Simulation summary

| Formula | System | Theory | Remark | Quadrupole coupling C_Q of ²H [MHz] | Field-gradient asymmetry η |
|---|---|---|---|---|---|
| a-InGaO (In:Ga = 1:2) | H atom (neighbours Ga at 1.56 Å (which has 3 O); nearest O at 2.69 and 2.71 Å) at an O vacancy holding one H (charge +1; as H on metal; the missing O was bonded to 3 Ga; nearest metals Ga at 1.6 Å, Ga at 2.8 Å, Ga at 2.9 Å, In at 3.1 Å and Ga at 3.5 Å) | LAK on r2SCAN geometries | such values missed their lab check, which had only other elements; a learned potential made the glass | 0.081 | 0.09 |